Calculated properties

[r2SCAN] Ar at the Σ11 (332)[1-10] symmetric tilt grain boundary in bcc Mo, substituting for Mo 1.7 Å from the boundary plane, one solute atom per 0.93 nm² (remark: this method missed its lab check): energy of the segregated solute minus that of the solute on a substitutional site in bulk Mo = -1.08 eV
[r2SCAN+rVV10] Co at the coincidence interface of Mo(110) with two sheets of graphene, one solute atom per 1.12 nm², matched at 16:22 surface cells, rotated by 6.2°, graphene strained by -0.1% and -2.6% (remark: not checked against measurements; an idealized interface, with no sites tried inside the graphene): minimum segregation energy over all sites, relative to a substitutional site in bulk Mo (negative if bound) = -0.59 eV
[r2SCAN] In at the Mo/SiO2 coincidence phase boundary, (110) plane of Mo against the O-terminated (0001) plane of α-quartz SiO2, substitution at the most open Mo site, coverage one solute per 1.19 nm², 17 and 6 surface cells matched, relative rotation 4.7°, SiO2 strained -0.9% and -4.3% (remark: not checked against measurements; an idealized interface, with no sites tried inside the SiO2; the partner has distorted): energy of the segregated solute minus that of the solute on a substitutional site in bulk Mo = -0.41 eV
[r2SCAN] iron at the coincidence-lattice interface between the (001) faces of Mo and TiN, solute at an Mo site, 3.1 Å from the interface plane, 0.79 nm² of interface per solute atom, matching 8:9 surface unit cells, rotated 45°, TiN at -0.7% and -0.7% strain (remark: not checked against measurements; an idealized interface, with no sites tried inside the TiN): energy of the segregated solute minus that of the solute on a substitutional site in bulk Mo = -0.40 eV
[r2SCAN] niobium at the coincidence-lattice interface of molybdenum (110) with the nitrogen-terminated (0001) face of WC-type TaN, 1 solute per 1.05 nm², 15:14 surface unit cell match, twist angle 0.4°, TaN strain 1.4% and -0.7% (remark: not checked against measurements; an idealized interface, with no sites tried inside the TaN): minimum segregation energy over all sites, relative to a substitutional site in bulk Mo (negative if bound) = -0.68 eV
[r2SCAN] Ge at the coincidence interface of Mo(110) with bcc Ta(110), substituting on the most open Mo site, one solute atom per 0.63 nm², matched at 9:8 surface cells, rotated by 19.5°, Ta strained by 1.1% and 1.1% (remark: not checked against measurements; an idealized interface, with no sites tried inside the Ta; an atom of the conductor has entered the other material): energy of the segregated solute minus that of the solute on a substitutional site in bulk Mo = -0.92 eV
[r2SCAN] vanadium at the coincidence-lattice interface of molybdenum (110) with the (0001) face of β-phase Si3N4, solute at an Mo site, 1.0 Å from the interface plane, 1.05 nm² of interface per solute atom, matching 15:2 surface unit cells, rotated 19.5°, Si3N4 at 3.6% and 1.5% strain (remark: not checked against measurements; an idealized interface, with no sites tried inside the Si3N4): energy of the segregated solute minus that of the solute on a substitutional site in bulk Mo = -0.11 eV